Within HSE06, BiInO4 (space group Cmmm) is found to have a computed energy gap of 0.73 eV.
RbCdGeAs2 (space group P-1) was studied in DD-RSH-CAM with spin-orbit coupling, where its computed energy gap equals 1.52 eV.